According to DFT (r2SCAN), Rb₂VF₅ [P4/mmm] has a theoretical density of 3.44 g/cm3 and a formation energy with respect to competing phases of -17 meV/atom.